Calculated properties

Q: What does DFT-HSE06 give for N replacing O paired with La replacing Zr (N_O–La_Zr) in monoclinic ZrO2 [P21/c, monoclinic] (charge +1, spin 1/2, on the O site with 3 Zr at a mean 2.09 Å, about C1 symmetry, nucleus: Zr with 7 O at 2.06 to 2.33 Å, 3.22 Å from the atom with the most spin)?
A: The quadrupole interaction constant eQV_zz/h for zirconium-91 is -50.4 MHz, the asymmetry parameter of the electric-field-gradient (EFG) tensor is 0.19, the ∫(ρ↑ − ρ↓) dV over the atom's Voronoi cell is 0.007 electrons, the s-orbital spin population in the atom's PAW sphere is 0.002 electrons, the net p-electron spin within the atom's projector augmented-wave sphere is 0.001 electrons and the d-orbital spin population in the atom's PAW sphere is 0.003 electrons.